First-principles data

| formula | symmetry | system | functional | remark | result |
|---|---|---|---|---|---|
| ordered Sn₀.₁Ge₀.₃Si₀.₆ | Imm2 | under biaxial strain of +1.5% in the (100) plane | GFN1-xTB (tight binding) | without LO-TO splitting | ω_max(Γ) 416 cm^-1 |
| HfMg₂Pt₄ScSr₂ | C222 | - | MACE-MPA-0 (machine-learned potential) | - | G_VRH 24.65 GPa; E_VRH 66.06 GPa; ω_max(Γ) of the simulation cell 267.9 cm^-1; energy relative to the composition-weighted average of SrMgScPt₂ and SrMgHfPt₂ in their I4̄m2 forms -1.193 meV atom⁻¹; ν_VRH 0.340; speed of sound (longitudinal, polycrystalline) 3.391 km s⁻¹ |
| Ba₃S₇Ti₂ | I4/mmm | under 2 GPa pressure | DFT-LDA | - | computed VBM–CBM gap 0.00 eV |
| RaSrO2 | R-3m | - | DD-r²SCANH | - | computed VBM–CBM gap 4.93 eV |
| HfAg2 | P4/nmm | - | DFT (PBEsol) | without LO-TO splitting | ω_max(Γ) 169 cm^-1 |
| GaNb | Cmmm | - | DFT (PBEsol) | - | E_form -0.29 eV atom⁻¹ |
| Pb2Sn2SeTe3 | R3m | -1% biaxial strain in the (0001) plane | DFT (PBEsol) | - | average volume per atom 30.7 Å3/atom |
| HgPb2ZnTe4 | C2/m | - | r²SCAN+rVV10 | - | electronic DOS in a window of about ±0.2 eV centered on the Fermi energy 0.186 states/eV per atom |